DFT results

dehydrated surface of amorphous SiO₂ bearing strained, exposed Si centers and 1.4 free OH groups per square nanometer, reaction [C2H6N]* + Ru(tmm)(CO)3 → [C2H6N]Ru(tmm)(CO)2* + CO (Ru(tmm)(CO)3 = tricarbonyl(trimethylenemethane)ruthenium) at a full inhibitor layer of (dimethylamino)trimethylsilane (bound by SiMe3(NMe2) → SiC3H9* + C2H6N*; 0.7 per nm²), 1.45 nm² cell | r²SCAN+rVV10 (remark: an unconfirmed saddle; one patch of a glass that a learned potential made; the slab has a lower form) | transition-state Bader charge of the reacting N atom -1.57 e | transition-state Bader charge of the reacting Ru atom 0.81 e | transition-state Bader charge of the reacting C atom 1.16 e
clean Cu(111), (tert-butylimido)tris(dimethylamido)tantalum adsorbed, 1.48 nm² cell | RPBE//r²SCAN+rVV10 (remark: not checked against measurements) | molecular adsorption energy (negative if bound) 1.54 eV